compound, system, method, remark, ¹⁷O quadrupole coupling constant (C_Q) [MHz], EFG asymmetry parameter η
amorphous oxide of In and Ga in the atomic ratio 1:2, "O atom (bonded to 1 In and 2 Ga; 3.55 Å from the defect) at interstitial H (charge -1; as H on metal; nearest metals Ga at 1.5 Å, In at 2.7 Å, Ga at 2.8 Å, Ga at 3.5 Å and Ga at 3.6 Å)", r²SCAN, such values missed their lab check; a learned potential made the glass; usually not the lowest form at this charge; includes a lasting rearrangement of the glass, 5.05, 0.27